Simulation summary

| compound | symmetry | case | functional | result |
|---|---|---|---|---|
| AlTaO4 | C2/m, No. 12 | partner: Ag(001) | r²SCAN+rVV10 | DFT (r2SCAN+rVV10) work of adhesion to the silver (001) surface 0.60 J/m2; wetting ratio W_ad/2γ with Ag(001) (r²SCAN+rVV10) 0.23; r2SCAN+rVV10 interfacial energy with Ag(001) 1.79 J/m2 |
| Ibam SiSe2(110)/P4/nmm AgLaOS(001) interface | - | - | r²SCAN+rVV10 with HSE06 band edges | hole barrier from SiSe2 into AgLaOS -1.75 eV; electron barrier from AgLaOS into SiSe2 -1.49 eV |